DFT results

Formula  Space group  Case  Method  Remark  Result
perovskite BaTiO3 with 4 Ca for Ba in 8 formula units  -  one quasi-random cell, stress-free, space group Pmm2, pseudocubic axes a ≤ b ≤ c  PBEsol on r2SCAN+rVV10 geometries  not checked against measurements  mean Born effective charge of Ba along a 2.67 e; mean Born effective charge of Ba along b 2.72 e; mean Born effective charge of Ba along c 2.96 e; mean Born effective charge of Ca along a 2.56 e; mean Born effective charge of Ca along b 2.55 e; mean Born effective charge of Ca along c 2.60 e
non-crystalline In–Ga–Zn oxide with [In]:[Ga]:[Zn] = 4:2:3  -  O atom (bonded to 2 In and 2 Zn; 2.98 Å from the defect) at interstitial H (charge +1; as a hydroxyl; nearest metals Zn at 2.3 Å, In at 2.4 Å, Ga at 2.5 Å, Zn at 2.7 Å and In at 3.0 Å)  r2SCAN  such values missed their lab check; a learned potential made the glass; includes a lasting rearrangement of the glass  quadrupole coupling C_Q of ¹⁷O -2.28 MHz; field-gradient asymmetry η 0.33
anatase titanium dioxide  #141  Al in an interstitial position (Al_i), lowest-energy state along the hop path  HSE06  not checked against measurements  lowest principal value of the elastic dipole (positive if it expands the crystal) (charge +3, Fermi level at the valence band top) 11.2 eV; middle principal value of the elastic dipole (positive if it expands the crystal) (charge +3, Fermi level at the valence band top) 15.5 eV; highest principal value of the elastic dipole (positive if it expands the crystal) (charge +3, Fermi level at the valence band top) 16.5 eV
B4 ZnO with 8.33% Se occupancy of the anion site  -  fully relaxed Zn48O44Se4 supercell  LDA  not checked against measurements  lattice constant a 3.244 Å; lattice constant c 5.248 Å
the gas-phase dissociative electron attachment e⁻ + SbOCl2 → SbCl2 + O⁻  -  -  PBE0-D3(BJ)//ωB97X-D3(BJ)  not checked against measurements  thermochemical threshold energy at 0 K 1.57 eV
aqueous [SiF5(H2O)]⁻  -  octahedral, singlet  B3LYP-D4/C-PCM with 12 explicit outer waters  -  mean bond length from Si to F 1.700 Å; mean bond length from Si to water 1.828 Å; number of hydrogen bonds donated to the outer waters 2; number of hydrogen bonds accepted from the outer waters 5
non-crystalline In–Ga–Zn oxide with [In]:[Ga]:[Zn] = 2:2:1  -  O atom (bonded to 1 In, 1 Ga and 1 Zn; 2.23 Å from the defect) at interstitial H (charge +1; as a hydroxyl; nearest metals Ga at 2.4 Å, In at 2.6 Å, In at 2.7 Å, In at 3.0 Å and Ga at 3.3 Å)  r2SCAN  such values missed their lab check; a learned potential made the glass; includes a lasting rearrangement of the glass  quadrupole coupling C_Q of ¹⁷O 3.94 MHz; field-gradient asymmetry η 0.52
amorphous In-Ga-Zn oxide (In:Ga:Zn = 5:1:3)  -  O atom (bonded to 3 In and 1 Zn at 2.02 to 2.31 Å), defect-free, quenched sample 3  HSE06 on r2SCAN geometries  such values missed their lab check; a learned potential made the glass  quadrupole coupling C_Q of ¹⁷O 3.47 MHz